First-principles data

LaCO (space group #12) was studied in r²SCAN, where its percent expansion of the a axis for 1% volume expansion equals 0.14, its percentage b-axis strain at 1% volumetric strain equals 0.35 and its axial strain ε$_c$ (%) at a volume strain of 1% equals 0.46.